compound  space group  theory  result
cadmium mercury sulfide (Cd₃HgS₄)  Cm  PBEsol  average distance between S and its 4 nearest neighbours 2.532 angstrom
In2GaAlSe4S2  P1  PBE  average distance between S and its 4 nearest neighbours 2.617 angstrom
Cd₂Zn₆SeS₅Te₂  Cmm2  PBE  average distance between S and its 4 nearest neighbours 2.453 angstrom
GeSc₂SeTe₂S  Imm2  PBEsol  average distance between S and its 4 nearest neighbours 2.719 angstrom
Be₂Zn₄Te₂SSe₃  Cm  PBEsol  average distance between S and its 4 nearest neighbours 2.275 angstrom; average distance between Te and its 4 nearest neighbours 2.517 angstrom
Zn₄TeSSe₂  Cm  PBEsol  average distance between S and its 4 nearest neighbours 2.367 angstrom; average distance between Te and its 4 nearest neighbours 2.576 angstrom
Cd4Zn2SeSTe4  C2  LDA  average distance between S and its 4 nearest neighbours 2.453 angstrom; average distance between Se and its 4 nearest neighbours 2.566 angstrom
Cd₆TeSSe₄  Cm  PBEsol  average distance between S and its 4 nearest neighbours 2.547 angstrom; average distance between Te and its 4 nearest neighbours 2.780 angstrom